First-principles data

r²SCAN run on t-Hf₀.₅Zr₀.₅O₂ (space group P42/nmc) with uncompensated vacancies on 1.56% of the O sublattice, coherent with the (001) plane of the polar phase at -2% biaxial strain, in its own most stable orientation, one SQS supercell (Hf₁₆Zr₁₆O₆₃) (remark: not checked against measurements) finished: shortest lattice parameter of the pseudocubic cell = 4.951 Å, intermediate pseudo-cubic cell parameter = 5.158 Å, longest pseudocubic lattice constant = 5.226 Å
r²SCAN run on Cr-substituted Pbca Hf₀.₅Zr₀.₅O₂ (antipolar orthorhombic), Cr/(all cations) = 6.25%, compensating O vacancy site fraction = 1.56%, zero external stress, random alloy modelled by one Hf₁₅Zr₁₅Cr₂O₆₃ SQS (remark: not checked against measurements) finished: shortest lattice parameter of the pseudocubic cell = 5.024 Å, intermediate pseudo-cubic cell parameter = 5.067 Å, longest pseudocubic lattice constant = 5.223 Å
HSE run on HfO₂:Ti (25 cat%) in the monoclinic P21/c phase, zero external stress, random alloy modelled by one Hf₂₄Ti₈O₆₄ SQS (remark: not checked against measurements) finished: shortest lattice parameter of the pseudocubic cell = 5.052 Å, intermediate pseudo-cubic cell parameter = 5.097 Å, longest pseudocubic lattice constant = 5.267 Å
r2SCAN+rVV10 run on Pca2₁ ZrO₂ with 3.12% Mg on cation sites, compensated by vacancies on 1.56% of O sites, coherent with the (001) plane of the polar phase at +1% biaxial strain, in its own most stable orientation, one SQS supercell (Zr₃₁MgO₆₃) (remark: not checked against measurements) finished: shortest lattice parameter of the pseudocubic cell = 5.035 Å, intermediate pseudo-cubic cell parameter = 5.109 Å, longest pseudocubic lattice constant = 5.314 Å
DFT-LDA run on tetragonal (P42/nmc) Hf0.5Zr0.5O2 with Al on 6.25% of the cation sites, compensating vacancies on 1.56% of the O sites and uncompensated vacancies on 1.56% of the O sites, stress-free, one quasi-random Hf15Zr15Al2O62 cell (remark: not checked against measurements) finished: shortest lattice parameter of the pseudocubic cell = 4.997 Å, intermediate pseudo-cubic cell parameter = 4.999 Å, longest pseudocubic lattice constant = 5.084 Å
GGA-PBEsol run on polar orthorhombic (Pca21) ZrO2 with Sr on 3.12% of the cation sites and compensating vacancies on 1.56% of the O sites, clamped to the polar phase's (001) plane at +3% biaxial strain, in its own lowest orientation, one quasi-random Zr31SrO63 cell (remark: not checked against measurements) finished: shortest lattice parameter of the pseudocubic cell = 4.966 Å, intermediate pseudo-cubic cell parameter = 5.207 Å, longest pseudocubic lattice constant = 5.425 Å
r2SCAN+rVV10 run on tetragonal (P42/nmc) ZrO2 with Sb on 6.25% of the cation sites and compensating vacancies on 1.56% of the O sites, stress-free, one quasi-random Zr30Sb2O63 cell (remark: not checked against measurements) finished: shortest lattice parameter of the pseudocubic cell = 5.097 Å, intermediate pseudo-cubic cell parameter = 5.109 Å, longest pseudocubic lattice constant = 5.226 Å
GGA-PBEsol run on tetragonal P42/nmc HfO₂ with Ba substituting 3.12% of the cation sites and charge-compensating vacancies on 1.56% of the O sites, coherent with the (001) plane of the polar phase at -1% biaxial strain, in its own most stable orientation, one SQS supercell (Hf₃₁BaO₆₃) (remark: not checked against measurements; the tetragonal cell is distorted, and is tetragonal only on average) finished: shortest lattice parameter of the pseudocubic cell = 4.970 Å, intermediate pseudo-cubic cell parameter = 5.128 Å, longest pseudocubic lattice constant = 5.196 Å
DFT-LDA run on Gd,Ta co-doped antipolar orthorhombic Pbca ZrO₂ with 12.5% Gd and 12.5% Ta on the cation sites, zero external stress, random alloy modelled by one Zr₂₄Gd₄Ta₄O₆₄ SQS (remark: not checked against measurements) finished: shortest lattice parameter of the pseudocubic cell = 5.011 Å, intermediate pseudo-cubic cell parameter = 5.056 Å, longest pseudocubic lattice constant = 5.221 Å
r²SCAN run on monoclinic (P21/c) ZrO2 with Y on 6.25% of the cation sites and Ta on 6.25% of the cation sites, clamped to the polar phase's (001) plane at 0% biaxial strain, in its own lowest orientation, one quasi-random Zr28Y2Ta2O64 cell (remark: not checked against measurements) finished: shortest lattice parameter of the pseudocubic cell = 5.080 Å, intermediate pseudo-cubic cell parameter = 5.290 Å, longest pseudocubic lattice constant = 5.311 Å
DFT-LDA run on Y-substituted Pbca Hf₀.₅Zr₀.₅O₂ (antipolar orthorhombic), Y/(all cations) = 6.25%, compensating O vacancy site fraction = 1.56%, coherent with the (001) plane of the polar phase at +2% biaxial strain, in its own most stable orientation, one SQS supercell (Hf₁₅Zr₁₅Y₂O₆₃) (remark: not checked against measurements) finished: shortest lattice parameter of the pseudocubic cell = 4.907 Å, intermediate pseudo-cubic cell parameter = 5.112 Å, longest pseudocubic lattice constant = 5.311 Å
r²SCAN run on Si-doped antipolar orthorhombic Pbca HfO₂ with 6.25% of the cation sites occupied by Si, coherent with the (111) plane of the polar phase at -2% biaxial strain, in its own most stable orientation, one SQS supercell (Hf₃₀Si₂O₆₄) (remark: not checked against measurements) finished: shortest lattice parameter of the pseudocubic cell = 4.972 Å, intermediate pseudo-cubic cell parameter = 5.023 Å, longest pseudocubic lattice constant = 5.186 Å
r2SCAN+rVV10 run on monoclinic (P21/c) ZrO2 with N on 3.12% of the anion sites and compensating vacancies on 1.56% of the O sites, clamped to the polar phase's (111) plane at 0% biaxial strain, in its own lowest orientation, Zr32O61N2 cell (remark: not checked against measurements; the monoclinic phase is strongly distorted) finished: shortest lattice parameter of the pseudocubic cell = 5.101 Å, intermediate pseudo-cubic cell parameter = 5.190 Å, longest pseudocubic lattice constant = 5.394 Å
r²SCAN run on tetragonal (P42/nmc) HfO2 with Al on 3.12% of the cation sites and Nb on 3.12% of the cation sites, stress-free, one quasi-random Hf30AlNbO64 cell (remark: not checked against measurements; the tetragonal cell has distorted in this method) finished: shortest lattice parameter of the pseudocubic cell = 5.057 Å, intermediate pseudo-cubic cell parameter = 5.085 Å, longest pseudocubic lattice constant = 5.244 Å
r2SCAN+rVV10 run on tetragonal Hf₀.₅Zr₀.₅O₂:Te (P42/nmc, Te at 12.5% of cations), zero external stress, random alloy modelled by one Hf₁₄Zr₁₄Te₄O₆₄ SQS (remark: not checked against measurements; the tetragonal cell is distorted, and is tetragonal only on average) finished: shortest lattice parameter of the pseudocubic cell = 5.118 Å, intermediate pseudo-cubic cell parameter = 5.137 Å, longest pseudocubic lattice constant = 5.233 Å
r2SCAN+rVV10 run on antipolar orthorhombic (Pbca) ZrO2 with Al on 6.25% of the cation sites and compensating vacancies on 1.56% of the O sites, clamped to the polar phase's (001) plane at -2% biaxial strain, in its own lowest orientation, one quasi-random Zr30Al2O63 cell (remark: not checked against measurements) finished: shortest lattice parameter of the pseudocubic cell = 4.943 Å, intermediate pseudo-cubic cell parameter = 5.151 Å, longest pseudocubic lattice constant = 5.238 Å